| formula | case | functional | remark | result |
|---|---|---|---|---|
| the reaction Al(CH3CH(CH2)CH3)2F* → Al(CH3CH(CH2)CH3)2* + F* on Al-terminated γ-TiAl(110) | - | RPBE//rev-vdW-DF2 | this method puts whole depositions too far uphill | reaction energy with each species adsorbed separately 0.42 eV |
| reaction Mo(N(CH3)2)* + H* → Mo* + HN(CH3)2* on Si-terminated tetragonal MoSi2(112) | - | RPBE//rev-vdW-DF2 | this method puts whole depositions too far uphill | reaction energy with each species adsorbed separately 0.59 eV |
| amorphous SiO2 with 4.1 OH per nm² | reaction O-H* + Si(NCO)4 → O-Si(NCO)3* + HNCO, 1.45 nm² cell | optB88-vdW//r2SCAN+rVV10 | not checked against measurements; one patch of a glass that a learned potential made; the slab has a lower form | reaction energy from the separated reactants to the adsorbed products -1.17 eV; E(separated products) − E(separated reactants) -0.56 eV; desorption energy of the gaseous by-product 0.60 eV |
| breakdown of Al(CH₃)Cl₂ already adsorbed on copper (111) into AlCl₂* and CH₃* | - | RPBE//rev-vdW-DF2 | this method puts whole depositions too far uphill | reaction energy with each species adsorbed separately 0.53 eV |
| CH₂OH_ad → HCHO_ad + H_ad on the (010) facet of ScSi terminated by both Sc and Si (axis lengths c < a < b) | - | r2SCAN+rVV10//rev-vdW-DF2 | not checked against measurements | reaction energy with each species adsorbed separately -0.74 eV |
| reaction Ni(EtCp)* + O* → Ni* + cyclo[C(CH2CH3)(O)CHCHCHCH]* on Ni(111) | - | optB88-vdW//rev-vdW-DF2 | this method puts whole depositions too far uphill | reaction energy with each species adsorbed separately 1.34 eV |
| amorphous Zr2Al2O7 | reaction Al-O + HF → Al-F + H-O of one molecule with one Al-O bond, at one 1.85 Å bond picked as typical, with the attacked Al bonded to 6 O, and the leaving O to 2 Al and 1 Zr at angles of 111° and 114° to the bond | r2SCAN on r2SCAN+rVV10 geometries | the same calculation in r2SCAN+rVV10 missed its lab check on reaction energies; a learned potential made the glass; other bonds change too; the search is unsure in glasses with a metal; the molecule falls apart with no barrier; the attacked bond doesn't fully break | energy of reaction from the separated gas molecule and glass, negative when energetically favored -0.34 eV |
| the reaction N2H4* → NH2NH* + H* on Ir(111) precovered with 7.8 F per nm² | 1.03 nm² cell | RPBE//rev-vdW-DF2 | not checked against measurements | reaction energy with each species adsorbed separately 0.61 eV |
| otherwise bare Ge(001)-(2×1) | reaction BH2* → BH* + H* (decomposition of an adsorbed fragment; the group's H moves to a surface Ge atom that is two bonds from its site, and its B atom bonds to a surface Sn atom that is bonded to its site) at the two atoms of one dimer (Ge-BH2 and Sn-H), surface cell area 2.56 nm² | rev-vdW-DF2//r2SCAN+rVV10 | not checked against measurements; the surface rearranged as it relaxed | energy of reaction 0.92 eV; best-site reaction energy to the product, among the sites sampled 0.20 eV |
| dissociation of adsorbed OH into H and O adatoms on Si-terminated IrSi(011) (lattice constants b < a < c) | - | rev-vdW-DF2 | not checked against measurements | reaction energy with each species adsorbed separately 1.06 eV |
| reaction Ru(Me-amd)* + H* → Ru* + HMe-amd* on Al-terminated RuAl(100) | HMe-amd: N,N'-dimethylacetamidine, Me-amd: N,N'-dimethylacetamidinate | RPBE//rev-vdW-DF2 | this method puts whole depositions too far uphill | reaction energy with each species adsorbed separately -0.18 eV |
| amorphous TiO2 with 4.1 OH per nm² | reaction O-H* + Ru(EtCp)2 → O-Ru(EtCp)* + EtCpH (Ru(EtCp)2 = bis(ethylcyclopentadienyl)ruthenium) at a full inhibitor layer of bis(dimethylamino)dimethylsilane (bound by SiMe2(NMe2)2 + H* → SiC4H12N* + C2H7N; 2.0 per nm²), 1.46 nm² cell | r2SCAN+rVV10 | not checked against measurements; one patch of a glass that a learned potential made | reaction energy from the separated reactants to the adsorbed products 0.92 eV; E(separated products) − E(separated reactants) 1.90 eV |
| Si₃₆O₇₅H₆ model of amorphous SiO₂ with a 1:6 OH-to-Si ratio | reaction Si-OH + H2 → Si-H + H2O of one molecule with one Si-OH bond, for cleavage of one typical Si–O bond of length 1.62 Å, Si center bound to 4 O, departing O bound to 1 H and 1 Si, Si–O–H angle 116° | r2SCAN on r2SCAN+rVV10 geometries | the same calculation in r2SCAN+rVV10 missed its lab check on reaction energies; the glass is a bond-switching model | E_products − E_reactants (free molecule and empty glass as reactants, byproduct removed to the gas phase) 1.13 eV |
| amorphous Ta₂O₅ with 4.7 OH/nm² | reaction O-H* + HfCl4 → O-HfCl3* + HCl, 1.27 nm² surface unit cell | HSE06-D3(BJ)//r2SCAN+rVV10 | not checked against measurements; one patch of a glass that a learned potential made; the slab has a lower form | reaction energy from the separated reactants to the adsorbed products -2.03 eV |
| a-SiCN:H with 39 at.% H (modeled as Si₃₆N₂₂C₂₈H₅₄) | reaction Si-C + CH3OH → Si-OCH3 + H-C of one molecule with one Si-C bond, one typical bond, r = 1.9 Å, θ(Si–C–X) = 104°/110°/121°, nearest neighbors of attacked Si: 1 N and 3 C, of leaving C: 1 H and 3 Si | PBE0-D3(BJ) on r2SCAN+rVV10 geometries | the same calculation in r2SCAN+rVV10 missed its lab check on reaction energies; the glass is a bond-switching model | energy of reaction from the separated gas molecule and glass, negative when energetically favored 1.63 eV |
| decomposition of chemisorbed or physisorbed CH₃OH to surface-bound CH₂OH and H on Co/Si-terminated CoSi(100) | - | rev-vdW-DF2 | not checked against measurements | reaction energy with each species adsorbed separately 0.38 eV |
| hydrogenated amorphous silicon, with 10% H (modelled as H12Si108) | reaction Si-H + H2O → Si-OH + H2 of one molecule with one Si-H bond, at one 1.5 Å bond picked as typical, with the attacked Si bonded to 2 H and 2 Si, and the leaving H to 1 Si | r2SCAN on r2SCAN+rVV10 geometries | the same calculation in r2SCAN+rVV10 missed its lab check on reaction energies; a learned potential made the glass; some cells of the glass have a lower form | E_products − E_reactants (free molecule and empty glass as reactants, byproduct removed to the gas phase) -0.56 eV |
| the reaction WO(N(CH3)2)* → WO* + N(CH3)2* on W(110) | - | r2SCAN+rVV10//rev-vdW-DF2 | this method puts whole depositions too far uphill | reaction energy with each species adsorbed separately 0.86 eV |
| the reaction AlH(CH3)2F* + TiF3* → Al(CH3)2F* + TiHF3* on Al-terminated Al3Ti(110) | - | RPBE//rev-vdW-DF2 | this method puts whole depositions too far uphill | reaction energy with each species adsorbed separately -0.28 eV |
| hydroxylated m-ZrO₂(1̄11) surface (4.5 bridging OH/nm²) | reaction C4H10O3P* + H2 → BuPO3H2 + H* at a full inhibitor layer of butylphosphonic acid (bound by BuPO3H2 + OH* → PC4H10O3* + H2O; 4.5 per nm²), 1.33 nm² surface unit cell | optB88-vdW//r2SCAN+rVV10 | r2SCAN+rVV10 missed its lab check on layers' densities and losses; other bonds change too; the reference surface relaxed to a lower form | reaction energy from the separated reactants to the adsorbed products 2.65 eV; E(separated products) − E(separated reactants) 3.48 eV; desorption energy of the gaseous by-product 0.83 eV |
| reaction Ti(CH3CH(CH3)O)2(NH3)* → Ti(CH3CH(CH3)OH)(CH3CH(CH3)O)(NH2)* on N/Ti-terminated TiN(100) | - | RPBE//rev-vdW-DF2 | this method puts whole depositions too far uphill | reaction energy with each species adsorbed separately 0.67 eV |
| SiBrI(ads) → SiBr(ads) + I(ads) on C54-TiSi₂(131) (Si/Ti termination, a < b < c) | - | optB88-vdW//rev-vdW-DF2 | not checked against measurements; a bond is so stretched that an adsorbate may be little more than its pieces | reaction energy with each species adsorbed separately 0.26 eV |
| elementary step MoO(OH)Cl₂* + H* → MoOCl₂* + H₂O* on Mo(110) | - | r2SCAN+rVV10//rev-vdW-DF2 | this method puts whole depositions too far uphill | reaction energy with each species adsorbed separately 1.37 eV |
| Pt(111) with 3.7 O/nm² on the terrace | etch step *PtO + *O → PtO2(g) (the Pt is an adatom, and takes O from the terrace), surface unit cell of 1.07 nm² | rev-vdW-DF2//r2SCAN+rVV10 | not checked against measurements; a structure isn't fully relaxed | reaction energy to the adsorbed product in its lowest form found -0.87 eV |
| splitting of surface-bound HfNCl₂ into surface-bound HfCl₂ and one nitrogen adatom on the hafnium/nitrogen-terminated (100) face of HfN | - | rev-vdW-DF2 | this method puts whole depositions too far uphill; the program warned about an electronic state | reaction energy with each species adsorbed separately 2.39 eV |
| surface reaction CH₃C(C)C(C)CH₂_ads → CH₂C(C)C(C)CH₂_ads + H_ads on Ru(0001) with 3.9 × 10¹⁴ cm⁻² of preadsorbed O | 1.02 nm² surface supercell | r2SCAN+rVV10//rev-vdW-DF2 | not checked against measurements; the layer rearranges into a higher form than its reference, and a lower one may exist | reaction energy with each species adsorbed separately 0.16 eV |
| ring opening of adsorbed cyclo[BBB] to adsorbed BBB on Rh(111) | - | RPBE//rev-vdW-DF2 | not checked against measurements | reaction energy with each species adsorbed separately -0.88 eV |
| Al(C₂H₅)₂I* → Al(C₂H₅)₂* + I* on the Al-terminated Al₃Ta(110) surface | - | optB88-vdW//rev-vdW-DF2 | this method puts whole depositions too far uphill | reaction energy with each species adsorbed separately 0.28 eV |
| reaction Al(N(CH₃)₂)Cl₂* → AlCl₂* + N(CH₃)₂* on Al/Ni-terminated NiAl(110) | - | optB88-vdW//rev-vdW-DF2 | this method puts whole depositions too far uphill | reaction energy with each species adsorbed separately 0.84 eV |
| Si0.5Ge0.5(100)-(2×1), with one H on each dimer atom | etch step F2(g) → F (on a further Si and a further Ge) + F (on its neighbour Si), with the surface's Si-Ge parted (the first reaction of F2 near the Ge-Si dimer bond of (*Ge)2(*SiH)GeH), 1.22 nm² cell | rev-vdW-DF2//r2SCAN+rVV10 | not checked against measurements; one random arrangement of the alloy | ΔE from the separated reactants to the product -5.76 eV |
| CH₂C* → CHC* + H* on the Si-terminated Mo₃Si(110) surface | - | optB88-vdW//rev-vdW-DF2 | not checked against measurements | reaction energy with each species adsorbed separately 0.68 eV |
| the reaction SiH3SiH* → SiH3* + SiH* on Si-terminated CoSi2(111) | - | rev-vdW-DF2 | not checked against measurements | reaction energy with each species adsorbed separately -0.66 eV |